{"compound": "amorphous SiO2 surface bearing 4.1 OH groups per nm²", "system": "reaction Mo(CO)6 → Mo(CO)5* + CO at a full inhibitor layer of CF3COOH (bound by CF3COOH + OH* → C2O2F3* + H2O; 3.4 per nm²), less one molecule per cell,, 1.45 nm² periodic slab, gas held at 10 Pa", "method": "transition-state theory on r2SCAN+rVV10", "remark": "not checked against measurements; one patch of a glass that a learned potential made; the slab has a lower form; with estimated vibrations", "k_B T² d ln k/dT for the reaction from the adsorbed state at 250 °C [eV]": 1.42, "base-10 logarithm of the Arrhenius A factor for reaction from the adsorbed precursor state in s⁻¹ at 250 °C": 12.3, "log10 of the rate constant from the adsorbed state in s⁻¹ at 250 °C": -1.4, "decadic logarithm of the reverse reaction rate constant, k in s⁻¹, at 250 °C": 8.1, "Arrhenius activation energy for desorption of the gaseous product at 250 °C [eV]": 0.12, "log10 of the product desorption prefactor in s⁻¹ (250 °C)": 13.5}
{"compound": "dissociation of adsorbed C2H5 into adsorbed C2H4 and H on the Ni/Si-terminated NiSi(111) surface", "method": "rev-vdW-DF2", "C–H distance in the transition state, breaking bond [Å]": 1.76, "magnitude of the imaginary frequency at the transition state in the rigid-slab approximation [cm-1]": 679, "net adsorbate charge at the transition state from Bader analysis [e]": -0.90, "zero-point vibrational energy correction to the forward reaction barrier [eV]": -0.15}
{"compound": "the gas-phase dissociative electron attachment e⁻ + InCl(OiPr) → In(OiPr)⁻ + Cl", "method": "r2SCAN-D4//ωB97X-D3(BJ)", "remark": "not checked against measurements", "thermodynamic threshold energy at 0 K [eV]": 1.94}
{"compound": "bare Ru(0001)", "system": "band of the skeletal bend at C bonded to two C and N (mixed with the skeletal bend at CH bonded to two C and Ru; the 3rd highest in wavenumber of 3 such; one mode per cell) at the reacting site after the step aniline → NHPh* + H* (aniline dissociates at a bond to H), 1.0 nm² cell", "method": "r2SCAN+rVV10", "remark": "not checked against measurements; the product may have lower forms", "infrared band strength per cell for out-of-plane polarisation [km/mol]": 0.3}
{"compound": "CO/m-HfO2(-111), hydroxylated (terminal OH: 2.3 nm⁻², bridging OH: 2.3 nm⁻², H2O: 2.3 nm⁻²)", "system": "molecular adsorption, coverage 0.76 nm⁻²", "method": "r2SCAN+rVV10", "slab deformation energy [eV]": 0.07, "molecular deformation energy on adsorption [eV]": 0.00, "adsorbate-surface interaction energy relative to the deformed fragments [eV]": -0.58, "ΔE_c,nl on adsorption (nonlocal dispersion term) [eV]": -0.15, "adsorption-induced change in zero-point energy [eV]": 0.05, "largest harmonic wavenumber of the adsorbed species [cm-1]": 2210}
{"compound": "cubic Y2O3", "space_group": "#206", "system": "F-N pair (F(O)–N(O)), most stable configuration of each charge state", "method": "DD-r2SCAN", "remark": "its two charges lie on unlike sites or axes; not checked against measurements", "(+/0) defect level above the top of the valence band [eV]": 2.97, "pressure coefficient of ε(+1/0) − E_V [meV/GPa]": -1, "pressure coefficient of E_C − ε(+1/0) [meV/GPa]": 30}
{"compound": "a-InGaZnO4 model prepared by cooling at 270 K/ps", "system": "O atom (bonded to 1 In, 2 Ga and 1 Zn; 2.83 Å from the defect) at an O vacancy holding one H (charge -1; as H on metal; the missing O was bonded to 2 In and 1 Ga; nearest metals Zn at 1.5 Å, In at 1.9 Å, Zn at 2.1 Å, Zn at 2.6 Å and Ga at 3.0 Å)", "method": "DFT (r2SCAN)", "remark": "not checked against measurements; a learned potential made the glass; metals trap two of the electrons, and in HSE06 such forms are almost never as stable as charge +1; includes a lasting rearrangement of the glass; without the cell's charged background, about 0.2 eV higher per unit of positive charge; with the core hole its sign may differ", "initial-state ΔBE(O 1s) vs. the O mean in the defect-free film [eV]": 0.60, "initial-state O 1s core-level binding energy shift relative to the same atom in the defect-free structure [eV]": -0.07}
{"compound": "the gas-phase reaction PtMe2(cod) + NH3 → PtMe(NH2)(cod) + CH4", "system": "cod: 1,5-cyclooctadiene", "method": "transition-state theory on CCSD(T)//PBE0-D3(BJ)", "remark": "not checked against measurements; the barrier from the reactants' complex may be much higher", "log10 of the pseudo-first-order rate coefficient (s⁻¹) at 200 °C under 100 Pa of the co-reactant": -15.8, "log10 of the pseudo-first-order rate coefficient (s⁻¹) at 300 °C under 100 Pa of the co-reactant": -12.6, "log10 of the pseudo-first-order rate coefficient (s⁻¹) at 400 °C under 100 Pa of the co-reactant": -10.4}
{"compound": "Pd3Ga7 intermetallic", "space_group": "#229", "system": "structure optimized with r2SCAN", "method": "PBEsol + Boltzmann transport with a constant mean free path", "remark": "the same calculation in r2SCAN missed its lab check; the mean Hall coefficient's sign depends on the scattering that is assumed", "initial slope dρ_H/dB of the ordinary Hall resistivity at 295 K (negative if electron-like) [×10⁻¹⁰ m³/C]": 2.15}
{"compound": "interstitial N2 in amorphous InGaZnO_x (In:Ga:Zn = 3:1:1)", "system": "next to a void, where at charge 0 it settles as molecular N2, both N atoms lacking metal bonds, Fermi level at the bottom of the conduction band, N2 gas as the reference state", "method": "hybrid DFT (HSE06)", "remark": "a learned potential made the glass; not checked against measurements; without dispersion; one site in one model", "defect formation energy, q = 0 [eV]": 1.59}
{"compound": "polar orthorhombic (Pca21) ZrO2 with Si on 6.25% of the cation sites, with the dopants filling adjacent cation planes in turn, normal to the polar phase's c axis", "system": "stress-free, Zr30Si2O64 cell, uniform polarization reversal with the polar and spacer layers swapping roles", "method": "r2SCAN+rVV10", "remark": "not checked against measurements", "polarisation switching barrier [meV per formula unit]": 8.1, "E_reversed − E_initial (dopants fixed in place) [meV per formula unit]": -29.3, "switched charge density along c divided by two (P_s) [μC/cm2]": 40.4}
{"compound": "dissociation of adsorbed AlHCl into adsorbed AlCl and H on the Al/Ir-terminated IrAl(110) surface", "method": "harmonic transition-state theory on r2SCAN+rVV10//rev-vdW-DF2", "remark": "the same calculation in rev-vdW-DF2 missed its lab check on barriers; a bond is so stretched that an adsorbate may be little more than its pieces", "log10 k_f(200 °C) in s⁻¹": 12.0, "log10 k_f(300 °C) in s⁻¹": 12.2, "log10 k_f(400 °C) in s⁻¹": 12.4}